We ran rev-vdW-DF2 on RhCl(CO)<sub>2</sub> adsorbed on Rh(111) with an Cl precoverage of 3.0 nm⁻² (1.01 nm² surface supercell) (remark: this method missed its lab check on clean surfaces) and found that its adsorption energy (negative if bound) is -3.45 eV and its change in adsorption energy from the clean surface (positive if weaker) is 0.13 eV. When the reaction O-SiMe3* + Hf(NEtMe)4 → O-Hf(NEtMe)3* + SiMe3(NEtMe) (inhibitor's displacement; following O-H* + SiMe3(NMe2) → O-SiMe3* + HNMe2; the grafted Si is bonded to one O of the surface) on α-cristobalite SiO2(101) with 4.9 single silanols per nm² (1.63 nm² cell) is calculated with ωB97M-V//r²SCAN+rVV10 (remark: not checked against measurements; a higher saddle may lie on the way), the activation barrier (from the adsorbed state) is 2.23 eV and the transition-state energy (relative to the separated reactants) is 1.06 eV.